[ωB97M-V/SMD//B3LYP-D4] aqueous oxidation of the Si-Ge bond of SiH2-Ge on an edge of a ten-atom cage cut from silicon and capped with H, as on a (100) face, with Si elsewhere (a cluster model of SiGe) by peracetic acid, concerted oxidation with 3 additional explicit waters, etchant concentration 1 mol L⁻¹ (remark: this method missed its lab check; the change with temperature is unreliable; a structure keeps a stray imaginary mode; ωB97M-V's barriers for Ge and SiGe are far above those from measured etch rates): Δ‡G at 80 °C (greatest increase from the reactants or any preceding local minimum) = 126.2 kJ/mol, log10 of the pseudo-first-order Eyring rate constant per bond in s⁻¹ at 80 °C and 1 mol/L etchant = -5.8
[r²SCAN+rVV10//rev-vdW-DF2] surface reaction SiHCl3(ads) → SiHCl2(ads) + Cl(ads) on Co/Si-terminated CoSi(100) initially covered with CO at 3.4 per nm², slab cell with a surface area of 1.17 nm² (remark: the same calculation in rev-vdW-DF2 missed its lab check on clean surfaces' barriers; only an estimate, as no saddle converged; the slab's lower magnetic state isn't used): E_a,rev (from separately adsorbed products) = 0.88 eV, E_TS relative to the gas-phase reactant = -1.33 eV
[PBE0-D3(BJ)/SMD//B3LYP-D4] the aqueous cleavage of the Si-N bond of Si(NH2)2-NH in the ring Si(NH2)2NH(SiH2NH)3 (a cluster model of silicon nitride) by H3PO4, 3 further explicit waters, etchant at 1 mol/L, associative path (remark: this method missed its lab check; ωB97M-V's Si-N barriers are far below those from measured etch rates): Δ‡G at 25 °C (greatest increase from the reactants or any preceding local minimum) = 36.3 kJ/mol, log10 of the pseudo-first-order Eyring rate constant per bond in s⁻¹ at 25 °C and 1 mol/L etchant = 6.4
[hybrid DFT (HSE06)] m-HfO2, vanadium incorporated on the Hf sublattice, charge 0, spin 1/2, about C1 symmetry, nucleus: O with 1 V at 1.95 Å and 2 Hf at 2.05 to 2.06 Å, 1.95 Å from the atom with the most spin: l = 1 component of the spin population in the atom's PAW sphere = -0.009 electrons
[hybrid DFT (HSE06)] cubic In2O3, nearest-neighbor v_O–N_O pair, N↑ − N↓ equivalent to 0 μB at q = +3 and 1 μB at q = +2, higher-lying local minimum at q = +2 (remark: one charge is never the lowest (negative U); the pair isn't bound at some charges; depends on the cell's size; from an extrapolated curve; such barriers missed their lab check, and real ones can be far lower): height of the crossing point above the initial-state minimum in the configuration coordinate diagram, electron capture at q = +3 = 0.00 eV, Marcus barrier for electron capture in charge state +3 = 0.00 eV
[DFT (LDA)] rutile-phase TiO2 containing 1 B and 1 Ta in place of Ti atoms per 16 formula units, stress-free P1 cell, most stable atomic arrangement found, axes from the ideal rutile unit cell (a ≤ b) (remark: not checked against measurements; the rutile cell can't hold a distortion that may lower it): cell length a = 4.554 angstrom, b = 4.593 angstrom, cell parameter along the c axis = 2.915 angstrom, V/f.u. = 30.49 Å^3, maximum lattice angle deviation from 90° = 0.2 degrees
[HSE06 on r²SCAN geometries] non-crystalline In-Ga oxide of metal composition In:Ga = 2:1, In atom (bonded to 5 O; 3.22 Å from the defect) at interstitial H (charge +1; as a hydroxyl; nearest metals Ga at 2.4 Å, In at 2.6 Å, Ga at 2.7 Å, In at 2.7 Å and Ga at 2.8 Å) (remark: such values missed their lab check, which had only other elements; a learned potential made the glass): ¹¹⁵In C_Q = 358 MHz
[HSE06 ΔSCF] Al2O3/GaN(0001) interface, added O atom (bonded to 3 Ga at 1.92 to 1.93 Å; 1.2 Å into the GaN from the interface at the N face (000-1) of GaN) at an N dangling bond (backed by three Ga) with O in place of the N (charge 0; 1.2 Å into the GaN from the interface at the N face (000-1) of GaN) in a stack (remark: atoms' shifts narrowly missed their lab check; one small model of the interface; the glass has partly ordered; includes this model's interface dipole): E_B − ⟨E_B⟩ for O 1s (average taken inside the amorphous Al2O3 without the defect) = -0.27 eV
[hybrid DFT (HSE06)] cubic diamond (C), point defect Li_C, μ_tot(q = +1) = 2 μB, μ_tot(q = 0) = 3 μB (remark: the spin is unsure; such energies were too low in their lab check): vertical transition energy for radiative electron capture, initial charge state +1 = 3.96 eV, vertical photoionization energy for electron emission from charge state 0 = 4.53 eV, vertical emission energy for radiative capture of a hole by the defect in charge state 0 = 0.76 eV, vertical optical transition energy for hole ionization at q = +1 = 1.34 eV
[rev-vdW-DF2] atomic H on the N-terminated ε-TaN(10-11) surface, 1.2 H atoms per nm², energetically preferred site: signed vertical distance of H above the clean slab's top atoms = 0.30 angstrom, r(H–nearest Ta) = 1.94 angstrom, Bader charge on H = -0.50 e
[rev-vdW-DF2//r²SCAN+rVV10] β-Si3N4(0001) with surface group densities of 6.0 nm⁻² for OH and 6.0 nm⁻² for NH, etch step (*N)2(*NH)SiF + HF(g) → (*N)(*NH)SiF2 + *NH (HF breaking the Si-N back bond (to *N)), A_cell = 1.50 nm² (remark: not checked against measurements; the surface is metastable, as it has a lower form): adsorption energy of the pre-reaction complex (negative if exothermic) = -0.58 eV
[optB88-vdW//rev-vdW-DF2] elementary step CH3CH(CH3)OH* → CH3C(CH3)OH* + H* on EtCp-covered Mo(110) (2.3 EtCp nm⁻²), slab cell with a surface area of 1.75 nm² (remark: the same calculation in rev-vdW-DF2 missed its lab check on clean surfaces' barriers; the clean surface's cell may differ in width): coverage-induced shift of the transition-state energy from its clean-surface value, both relative to the gas phase = 0.69 eV